First-principles data

compound  space group  case  theory  remark  result
(001) TaFeP surface  #62  13.7 Å thick  PBEsol  doubtful  mean NN distance 2.340 Å; geometric slab thickness excluding atomic radii 12.52 Å; minimum interatomic distance 2.205 Å
CsKSiF6  F-43m  (110) surface, 6.1 Å film  PBEsol  -  mean NN distance 1.948 Å; geometric slab thickness excluding atomic radii 4.868 Å; minimum interatomic distance 1.692 Å
(110) beta-tin surface  -  10.3 Å thick  PBEsol  -  mean NN distance 2.955 Å; geometric slab thickness excluding atomic radii 8.050 Å; minimum interatomic distance 2.936 Å
vacancy-ordered double perovskite cesium hexachloromolybdate(IV)  #225  (111) facet, 18.4 Å thick  PBE  -  mean NN distance 2.691 Å; geometric slab thickness excluding atomic radii 15.03 Å; minimum interatomic distance 2.392 Å
(10-10) ScAuGe surface  #186  11.2 Å thick  PBEsol  -  mean NN distance 2.657 Å; geometric slab thickness excluding atomic radii 10.03 Å; minimum interatomic distance 2.568 Å
GeSSe  #10  isolated sheet, 2-layer  PBE+D3(BJ)  -  mean NN distance 2.472 Å; thickness between the outermost atoms 8.952 Å; mean layer spacing 5.871 Å
galena (lead(II) sulfide)  #225  (001) facet, 15.0 Å thick  PBE  -  mean NN distance 2.859 Å; geometric slab thickness excluding atomic radii 11.81 Å; minimum interatomic distance 2.814 Å
BiSbSTe2  #160  isolated sheet, 1L  PBE+D3(BJ)  -  mean NN distance 2.925 Å; thickness between the outermost atoms 7.253 Å; cell parameter a 4.168 Å
(101) KInTe2 surface  #140  5.7 Å thick  PBE  -  mean NN distance 3.020 Å; geometric slab thickness excluding atomic radii 4.156 Å; minimum interatomic distance 2.831 Å
(0001) α-gallium(III) oxide surface  -  6.7 Å thick  PBEsol  -  mean NN distance 1.864 Å; geometric slab thickness excluding atomic radii 4.498 Å; minimum interatomic distance 1.780 Å
(101) Zr2Ni surface  #140  8.0 Å thick  PBEsol  -  mean NN distance 2.589 Å; geometric slab thickness excluding atomic radii 6.569 Å; minimum interatomic distance 2.527 Å
(100) Li2Bi2Se3S surface  #44  5.6 Å thick  LDA  -  mean NN distance 2.583 Å; geometric slab thickness excluding atomic radii 3.307 Å; minimum interatomic distance 2.505 Å